Simulation summary

Q: What does PBE give for Fe3PtPd4Ni4 (Pm, No. 6)?
A: The heat of formation is -0.1 eV/atom.